With r2SCAN, we obtain for Mg8Pd2Au (C2/m) a palladium electric field gradient (V$_{zz}$) of 2.66 ×10²¹ V/m², an asymmetry parameter of the electric field gradient at Pd of 0.07, an abs(C$_{Q}$) for Pd of 42.5 MHz and a Pd NQR frequency ν$_{NQR}$ (highest line) of 12.7 MHz.
With r2SCAN, we obtain for In$_{2}$Ag$_{3}$Ca (#194) a bandwidth of hyperbolic dispersion of 0.00 eV and an average interband contribution to Im(ε) in the 800–2500 nm range of 33.